{"formula": "BeLi₄Cl₆", "sg": "#9", "xc": "the Bethe-Salpeter equation for an X-ray absorption spectrum (on r2SCAN's bands)", "remark": "at one of Cl's 6 sites", "cross-section at the first peak of the Cl K edge by the Bethe-Salpeter equation [Mb]": 0.26}